HfO₈TiZr₂ in C222
functional: vdW-DF-cx
calculated minimum vertical band gap: 3.015 eV

AsGa₃P₂ in P-4m2, +2.25% [100] uniaxial strain
functional: PBEsol
energy difference ΔE with respect to the unstrained lattice: 3.965 meV atom⁻¹
uniaxial tensile stress (negative in compression): 2.761 GPa

CoFe₇ in Im-3m, -1% [110] uniaxial strain
functional: MEAM (force field)
energy difference ΔE with respect to the unstrained lattice: 0.806 meV atom⁻¹
uniaxial tensile stress (negative in compression): -2.193 GPa

MoS₂Se₂W in Pm, -1.5% equibiaxial strain in (001)
functional: vdW-DF-cx
harmonic average of the effective mass of holes over crystal directions: 0.895 m_e

ordered Ta₀.₅Nb₀.₅N in P3m1
functional: PBEsol
DOS within ~0.2 eV of E_F: 0.247 states/eV per atom
Fermi-surface average of v_F: 3.304 10⁵ m/s

α-CTa2 in P-3m1
functional: PBEsol
elastic stiffness constant C13: 152.7 GPa
elastic stiffness constant C33: 522.6 GPa
elastic stiffness constant C44: 136.7 GPa
Drude ħω_p (c-axis component): 3.776 eV
direction-averaged ρλ: 22.68 10⁻¹⁶ Ω m²
ρλ figure of merit for basal-plane transport: 23.90 10⁻¹⁶ Ω m²

hexagonal NiTe
functional: LDA
DOS within ~0.2 eV of E_F: 0.609 states/eV per atom
Fermi-surface average of v_F: 4.790 10⁵ m/s

RhCo in P-6m2, +1% biaxial strain in the (11-20) plane
functional: MACE-MPA-0 (machine-learned potential)
cell volume per atom: 13.1 Å^3/atom